At the SevenNet-l3i5 (machine-learned potential) level, Nb2TaN3 (P-6m2) shows a formation energy of -1.09 eV/atom.